Calculated properties

Q: What does r2SCAN meta-GGA give for an O atom (bonded to 3 Ga; to 1 In and 3 Ga without the defect; 2.44 Å from the defect) at an O vacancy (charge +2; the missing O was bonded to 1 In and 2 Ga; nearest metals Ga at 2.1 Å, In at 2.2 Å, Ga at 2.4 Å, Zn at 3.0 Å and Ga at 3.0 Å) in non-crystalline InGaZnO4 formed by cooling at 270 kelvin per picosecond (remark: such values missed their lab check; a learned potential made the glass; includes a lasting rearrangement of the glass)?
A: The quadrupole coupling C_Q of ¹⁷O is 3.68 MHz and the field-gradient asymmetry η is 0.59.